Computed values

According to PW91, an atomically thin sheet of boron nitride in P$\bar{6}$m2, hexagonal (layer number N = 1) has an electron effective mass m* of 0.94 m0.
According to LDA, an atomically thin sheet of indium monosulfide in C2/m, monoclinic (3-layer stack) has an electron effective mass m* of 0.33 m0.
According to LDA, HfZrS$_{2}$Se$_{2}$ in C2, monoclinic has an electron effective mass m* of 0.87 m0.
According to PBE, Bi2Sb2Se3Te3 in Cm has an electron effective mass m* of 0.14 m0.
According to GLLB-SC, SnGe3I8 in R-3m has an electron effective mass m* of 0.36 m0.
According to optB88-vdW, Na2TaNbO6 in P4/m has an electron effective mass m* of 0.43 m0.
At the optB88-vdW level, ordered MoS$_{1.5}$Se$_{0.5}$ in P2$_{1}$/m, monoclinic (remark: doubtful) shows an electron effective mass m* of 0.68 m0.
At the PBE level, Mg$_{3}$AlBS$_{6}$ in Pmn2$_{1}$, orthorhombic (remark: doubtful) shows an electron effective mass m* of 1.58 m0.
At the r²SCAN level, HfSnO$_{4}$ in Pmma, orthorhombic shows an electron effective mass m* of 0.76 m0.
According to PBE+D3(BJ), ordered Mg$_{0.5}$Zn$_{0.5}$Cl$_{2}$ in C2/m, monoclinic has an electron effective mass m* of 0.47 m0.
According to r²SCAN+rVV10, ordered Sn$_{0.5}$Ge$_{0.5}$S in Pmc2$_{1}$, orthorhombic (remark: doubtful) has an electron effective mass m* of 0.34 m0.
At the r²SCAN+rVV10 level, a sheet of Sb2SSeTe in P21/m (2 layers) shows an electron effective mass m* of 0.13 m0.
At the PBEsol level, BaSrTiSnO$_{6}$ in I$\bar{4}$, tetragonal shows an electron effective mass m* of 0.55 m0.
According to rSCAN, Hf$_{2}$SnS$_{6}$ in C2/m, monoclinic has an electron effective mass m* of 0.60 m0.
According to optB86b-vdW, Ga$_{2}$GeSiO$_{7}$ in Cm, monoclinic has an electron effective mass m* of 0.34 m0.
According to optB88-vdW, ordered GaTe$_{0.5}$Se$_{0.5}$ in P6$_{3}$mc, hexagonal has an electron effective mass m* of 0.08 m0.